Simulation summary

When a P_{Sn} center in stannite-type copper zinc tin selenide (on 1 of 4 sublattice sites) is calculated with DFT-HSE06, the calculated ε(lowest unoccupied) − ε(highest occupied) is 0.000 eV. When BaCrSeO6 in C2 is calculated with DFT-PBEsol, the calculated ε(lowest unoccupied) − ε(highest occupied) is 0.000 eV.